First-principles data

With r2SCAN, we obtain for Mg2Ir3Ge2 (R-3m) an incompressibility of 153 GPa.
Calculations on S6UZr2 (#162) with HSE06 yield a theoretical VBM–CBM gap of 1.68 eV.
With r2SCAN, we obtain for FeSnV6 (#200) a nearest-neighbour spacing d(V–V) of 2.25 angstrom, a shortest V–Fe distance of 2.66 angstrom and a shortest V–Sn distance of 2.72 angstrom.
Calculations on BaAuInGe2 (I4mm) with r2SCAN yield an electron occupation of the 5p subshell per barium atom of 6.0, a DOS-weighted average of E − E_F over occupied Ba 5p states of -13.71 eV, an electron occupation of the 5d subshell per gold atom of 9.6, a DOS-weighted average of E − E_F over occupied Au 5d states of -5.03 eV, an electron occupation of the 5s subshell per indium atom of 1.3 and a DOS-weighted average of E − E_F over occupied In 5s states of -5.59 eV.
Calculations on LiPbS4U (#74) with r2SCAN yield an electron occupation of the 3p subshell per sulfur atom of 4.6 and a band center ε_3p − E_VBM of occupied S states of -2.19 eV.
With r2SCAN, we obtain for TiPdCuSn (F-43m) a formation energy per atom of -0.36 eV per atom.
Calculations on As2O8PuTl (#12) with r2SCAN yield a theoretical minimum direct band gap of 1.02 eV and a theoretical band gap in the presence of spin-orbit coupling of 1.08 eV.
Calculations on C10H18MnN2O8 (#14) with r²SCAN+rVV10 yield a theoretical VBM–CBM gap of 2.36 eV.
Calculations on Pd6AlSn (P4/mmm) with r2SCAN yield an absorptive part of the interband relative permittivity at 0.5 eV of 55, an absorptive part of the interband relative permittivity at 0.75 eV of 31, an absorptive part of the interband relative permittivity at 1 eV of 25, an absorptive part of the interband relative permittivity at 1.25 eV of 32, an absorptive part of the interband relative permittivity at 1.5 eV of 38 and an absorptive part of the interband relative permittivity at 2 eV of 33.
With r²SCAN with spin–orbit coupling, we obtain for BiCdISr (#166) a r2SCAN-calculated gap including spin-orbit effects of 0.00 eV.
Calculations on MnS4ZnZr (#74) with r2SCAN yield a V/N of 20.4 Å^3/atom.
Calculations on Sc10Ga3Ge3 (P-62m) with r2SCAN yield a normalized volume derivative of the magnetic moment, (V/M)(dM/dV) of 0.56 and a bulk modulus B of 81.8 GPa.